First-principles data

## tetragonal Y2RuPtC (No. 123)
r2SCAN results
EFG tensor eigenvalue V_zz for Y: -13.6 ×10²¹ V/m²
electric field gradient asymmetry η at the yttrium nucleus: 0.49
EFG tensor eigenvalue V_zz for Ru: -33.0 ×10²¹ V/m²
electric field gradient asymmetry η at the ruthenium nucleus: 0.00
magnitude of C_Q(Ru): 367 MHz
highest ν_NQR(Ru): 110 MHz

## tetragonal BaCa2EuSb2O (No. 107)
r2SCAN+rVV10 results
magnitude of the Eu spin magnetic moment with spin-orbit coupling: 6.67 μB
net spin magnetic moment including spin–orbit interaction: 6.96 μB per formula unit

## Cr8Mn (I4/mmm)
r2SCAN results
EFG tensor eigenvalue V_zz for Mn: 0.78 ×10²¹ V/m²
electric field gradient asymmetry η at the manganese nucleus: 0.00
magnitude of C_Q(Mn): 6.19 MHz
highest ν_NQR(Mn): 1.86 MHz

## tetragonal MgPtIn5 (No. 123)
r2SCAN results
DOS(E_F) (with SOC): 0.41 per eV per atom

## Sr7Zr(BO3)6 (R-3)
r2SCAN results
bulk modulus B: 44 GPa

## MgAg5Ga6 (C2/m)
r2SCAN results
energy width ΔE of the hyperbolic window: 0.00 eV
mean imaginary part of the interband dielectric function from 800 to 2500 nm: 49

## In12Ga4Ir2O15 (Pnn2)
r2SCAN results
n(Ga 4p) per atom summed over filled states: 0.8
occupied Ga 4p band center relative to the valence band maximum: -4.42 eV
n(Ir 5d) per atom summed over filled states: 8.1
occupied Ir 5d band center relative to the valence band maximum: -1.80 eV
n(O 2p) per atom summed over filled states: 4.9
occupied O 2p band center relative to the valence band maximum: -3.49 eV

## trigonal Cs3MgZn2F9 (No. 164)
r2SCAN results
E_f: -2.98 eV atom⁻¹

## orthorhombic RbLi(BH4)2 (No. 36)
r2SCAN results
average Bader volume of Rb: 27.4 Å^3
average Bader volume of Li: 3.8 Å^3
average Bader volume of B: 3.9 Å^3
average Bader volume of H: 10.7 Å^3

## Y5InGe2 (I4/mcm)
r2SCAN results
Y 4d projected DOS at the Fermi level (states/eV per Y atom): 0.68
In 5s projected DOS at the Fermi level (states/eV per In atom): 0.006
In 5p projected DOS at the Fermi level (states/eV per In atom): 0.13
Ge 4s projected DOS at the Fermi level (states/eV per Ge atom): 0.009
Ge 4p projected DOS at the Fermi level (states/eV per Ge atom): 0.11

## rhombohedral Hf2CrCo3 (No. 166)
r2SCAN results
CIELAB lightness L*: 82
CIE 1976 a* coordinate: 1
b* value: 1
CIELAB chroma C*: 2

## NiRhZn (P-3m1)
r2SCAN results
CIELAB lightness L*: 84
CIE 1976 a* coordinate: -2
b* value: 5
CIELAB chroma C*: 6

## tetragonal Ca5SbP2 (No. 140)
r2SCAN+rVV10 shifted to the HSE06 gap results
ordinary refractive index at 589 nm: 3.21
refractive index for 589 nm light polarised parallel to the c-axis: 3.36

## MoOF (C2/m)
r2SCAN+U+rVV10 results
volume: 12.7 Å^3/atom

## TaCu3Zn2 (P4/mmm)
r2SCAN results
absorptive part of the interband relative permittivity at 0.5 eV: 131
absorptive part of the interband relative permittivity at 0.75 eV: 77
absorptive part of the interband relative permittivity at 1 eV: 31
absorptive part of the interband relative permittivity at 1.25 eV: 17
absorptive part of the interband relative permittivity at 1.5 eV: 11
absorptive part of the interband relative permittivity at 2 eV: 5.6

## monoclinic PtSn6Sb (No. 12)
r2SCAN results
Pt 5d projected DOS at the Fermi level (states/eV per Pt atom): 0.17
Sn 5s projected DOS at the Fermi level (states/eV per Sn atom): 0.056
Sn 5p projected DOS at the Fermi level (states/eV per Sn atom): 0.38
Sb 5s projected DOS at the Fermi level (states/eV per Sb atom): 0.063
Sb 5p projected DOS at the Fermi level (states/eV per Sb atom): 0.12